DFT results

With r²SCAN+D3(BJ), we obtain for In2S2Te in I41md an electron band mass of 0.24 m₀.
Calculations on ZnHg3S4 (zinc mercury sulfide) in R3m with rSCAN (remark: doubtful: the gap is so narrow that the bands may be inverted) yield an electron band mass of 0.03 m₀.
With r²SCAN-L, we obtain for Be5SSe4 in R3m an electron band mass of 0.37 m₀.
With DFT-LDA, we obtain for GaBrI2 in P-1 an electron band mass of 0.85 m₀.
With DFT-LDA, we obtain for BaAgBiTe3 (barium silver bismuth telluride) in P21/m an electron band mass of 0.21 m₀.
Calculations on In2NbVO8 (indium niobium vanadium oxide) in P2 with WC yield an electron band mass of 2.22 m₀.
Calculations on Al4SbAsBi2 in I-4 with WC yield an electron band mass of 0.04 m₀.
With r2SCAN meta-GGA, we obtain for Sr2ZnAsBi in Cmc21 an electron band mass of 0.54 m₀.
With DFT (PBEsol), we obtain for AlB2N2P in I-4m2 an electron band mass of 0.33 m₀.
Calculations on Cd4SSeTe2 in R3m with TASK yield an electron band mass of 0.16 m₀.
Calculations on Sr3As2P in P-62m with HSE06 hybrid DFT yield an electron band mass of 0.20 m₀.
Calculations on KSrRhF6 (potassium strontium rhodium fluoride) in P312 with r²SCAN-L (remark: doubtful) yield an electron band mass of 4.87 m₀.
With MS0, we obtain for In3P2As in Imm2 an electron band mass of 0.05 m₀.
With WC, we obtain for the Mg-Ti-Rh-Ga compound MgTiRhGa in F-43m an electron band mass of 1.58 m₀.
With DFT-LDA, we obtain for Sc2S2Te in P-3m1 an electron band mass of 0.79 m₀.
Calculations on LiSr2NSe in P4/mmm with LMBJ yield an electron band mass of 0.43 m₀.
Calculations on Ti4Pt4SnSi3 in I-42m with r2SCAN meta-GGA (remark: doubtful) yield an electron band mass of 0.61 m₀.
With TASK, we obtain for ZnZrO3 (zinc zirconium oxide) in R-3 an electron band mass of 2.21 m₀.
With TPSS, we obtain for Hf2SnS3Se3 in R3 an electron band mass of 0.54 m₀.
Calculations on W3MoS4O4 in Pm with HSE06+D3(BJ) yield an electron band mass of 0.54 m₀.
With DFT (PBEsol), we obtain for KLi4CuO2Se in P4/mmm an electron band mass of 0.82 m₀.
Calculations on AgHg2BTe4 in I-4 with TASK (remark: doubtful: the gap is so narrow that the bands may be inverted) yield an electron band mass of 0.03 m₀.
With SCAN+rVV10, we obtain for Cd2Ga2O5 (cadmium gallium oxide) in R3m (remark: doubtful: the gap is so narrow that the bands may be inverted) an electron band mass of 0.13 m₀.
With DFT (PBEsol), we obtain for RbNaIn2Br4 (rubidium sodium indium bromide) in P2/m an electron band mass of 0.38 m₀.
With vdW-DF-C09, we obtain for Na2TlBiI3Br3 in P1 an electron band mass of 1.06 m₀.
With rVV10, we obtain for VIn3O4Cl4 in Fmm2 (remark: doubtful: the gap is so narrow that the bands may be inverted) an electron band mass of 0.40 m₀.
Calculations on MgInBr2Cl in P4/mmm with LDA (VWN) yield an electron band mass of 0.32 m₀.
With DFT (PBEsol), we obtain for AuGaSe2 (gold gallium selenide) in I-42m an electron band mass of 0.46 m₀.
With SCAN, we obtain for Sn2TeSe4S2 in C2 an electron band mass of 0.48 m₀.
With r²SCAN+SOC, we obtain for MgCd2SSe2 in Cmc21 an electron band mass of 0.17 m₀.
With r2SCAN meta-GGA, we obtain for MgBeZn4S6 (magnesium beryllium zinc sulfide) in P3m1 an electron band mass of 0.23 m₀.
Calculations on Sr3BeN2O in P4/mmm with TPSS yield an electron band mass of 0.29 m₀.